We ran r²SCAN on TaNbC (#26) and found that its volume per atom is 13.9 Å³ per atom.
We ran r²SCAN on LiMnS₂ (#12) and found that its volume per atom is 16.2 Å³ per atom.
We ran r²SCAN on CsTaTeO₆ (#91) and found that its volume per atom is 15.3 Å³ per atom.
We ran r²SCAN on Sr₂CaSbBO₃ (#176) and found that its volume per atom is 20.3 Å³ per atom.